Compound & Case & Method & Remark & Result \\
\hline
amorphous In-Zn oxide (In:Zn = 5:1) & In atom (neighbours O at 2.01, 2.19, 2.19, 2.20 and 2.47 Å; H at 1.95 Å; nearest metal Zn at 2.96 Å; 1.95 Å from the defect) at an O vacancy holding two H (charge +1; as two H on metals; the missing O was bonded to 4 In and 1 Zn; nearest metals Zn at 1.9 Å, In at 2.4 Å, In at 2.6 Å, In at 2.8 Å and In at 2.8 Å) & r²SCAN & a learned potential made the glass; the structure isn't a minimum in HSE06; this method's Ga and In couplings were 30 to 70% too small in two measured radicals; the isotropic part lacks core polarization; this form is never the stable one in HSE06 & isotropic hyperfine parameter a for In-115 264 MHz; smallest-magnitude principal value of the ¹¹⁵In hyperfine tensor 241 MHz; ¹¹⁵In HFCC (intermediate-magnitude principal component) 244 MHz; ¹¹⁵In HFCC (largest-magnitude principal component) 308 MHz \\
an antiparallel bilayer of HfS2 midway between AbC AcB and AbC BaC stacking & under a vertical pressure of 8 GPa, sites lettered from the bottom, anions in capitals & rev-vdW-DF2 & not checked against measurements; sensitive to the choice of valence shells & ΔE (ΔH) relative to AbC AcB stacking 54.37 meV per unit cell; vdW gap d$_{vdW}$ (atomic plane to atomic plane) 2.563 Å \\
ZnO (wurtzite), Mg content 41.7% of cation sites & stress-free, Zn$_{28}$Mg$_{20}$O$_{48}$ SQS supercell, one configuration & DFT-LDA & not checked against measurements & κ$_{⊥}$ (static, perpendicular to c, fixed strain) 7.25; static dielectric constant along c at fixed strain 8.21 \\
two-atom system of uncharged C and Cl in free space & lowest-energy electronic solution found & scalar-relativistic r2SCAN & - & energy of the HOMO with the atoms 0.35 Å apart -2.99 eV; energy of the HOMO with the atoms 0.4 Å apart -3.04 eV; energy of the HOMO with the atoms 0.45 Å apart -3.01 eV; energy of the HOMO with the atoms 0.5 Å apart -2.94 eV; energy of the HOMO with the atoms 0.6 Å apart -3.35 eV; energy of the HOMO with the atoms 0.7 Å apart -4.00 eV \\
interstitial In inside the layer in free-standing monolayer InSe & - & r2SCAN+rVV10 & the same atoms are lower as another defect; not checked against measurements & neutral defect formation energy relative to bulk In 2.62 eV; E$_{form}$ of the neutral defect, In-rich 2.62 eV; E$_{form}$ of the neutral defect, Se-rich 3.82 eV \\
gaseous MnOBr2⁺ & quintet, rearranged, cation of: dibromooxomanganese & ωB97X-D3(BJ) & - & lowest spin population on an individual bromine atom from Hirshfeld analysis -0.04; maximum Hirshfeld N$_{α}$ − N$_{β}$ on one Br atom 0.07 \\
SiCl$_{3}$N(CH$_{3}$)$_{2}$* -> SiCl$_{2}$N(CH$_{3}$)$_{2}$* + Cl* on RhSi(011) with the MnP structure, Si-terminated, in the b < a < c setting & - & r2SCAN+rVV10//rev-vdW-DF2 & not checked against measurements & Δ$_{r}$E for separately adsorbed species -1.70 eV \\
gas-phase dissociative electron attachment e⁻ + AlMe(SiMe3) → AlMe + SiMe3⁻ & - & CCSD(T)//ωB97X-D3(BJ) & not checked against measurements & thermodynamic threshold energy at 0 K 0.47 eV \\
amorphous In-Ga-Zn oxide (In:Ga:Zn = 2:2:1) & In atom (with a share of the trapped electrons; neighbours O at 2.06, 2.14, 2.20 and 2.28 Å; nearest metal In at 2.74 Å; 3.97 Å from the defect) at interstitial H (charge -1; as a hydroxyl; nearest metals In at 2.6 Å, Ga at 2.7 Å, In at 2.8 Å, In at 2.9 Å and In at 2.9 Å) & r²SCAN & not checked against measurements; a learned potential made the glass; the structure isn't a minimum in HSE06; metals trap two of the electrons, and in HSE06 such forms are almost never as stable as charge +1; includes a lasting rearrangement of the glass; without the cell's charged background, about 0.2 eV higher per unit of positive charge; with the core hole its sign may differ & initial-state In 1s binding energy relative to the average for indium in the defect-free film 0.15 eV; initial-state In 1s core-level shift (CLS) from the same atom's binding energy in the pristine structure 0.25 eV \\
amorphous multicomponent oxide with In, Ga and Zn cations in a mole ratio of 1:3:2 & Ga atom (bonded to 5 O; 3.86 Å from the defect) at interstitial H (charge -1; as a hydroxyl; nearest metals Zn at 2.4 Å, Zn at 2.5 Å, Zn at 2.8 Å, In at 2.9 Å and Ga at 2.9 Å) & r²SCAN & such values missed their lab check; a learned potential made the glass; metals trap two of the electrons, and in HSE06 such forms are almost never as stable as charge +1 & ⁷¹Ga NMR quadrupolar coupling parameter C_Q -12.8 MHz; asymmetry η$_{Q}$ of the quadrupole coupling tensor 0.54 \\
clean Si(001)-(2×1) surface & band of the Si-P stretch of PH2 bonded to Si (mixed with the motion of the slab's own bonds; one mode per cell) at the reacting site after the step PH3(g) → PH2* + H* (at the two atoms of one dimer (bare Si and bare Si)), 2.4 nm² per periodic cell & rev-vdW-DF2 & the product may have lower forms & harmonic normal-mode frequency 447 cm-1 \\
H atom transfer from adsorbed CH$_{3}$N to the Si-terminated NiSi$_{2}$(111) surface, leaving CH$_{2}$N* & - & optB88-vdW//rev-vdW-DF2 & the same calculation in rev-vdW-DF2 missed its lab check & E$_{TS}$ − E$_{IS}$, with the adsorbed reactant as initial state 0.61 eV \\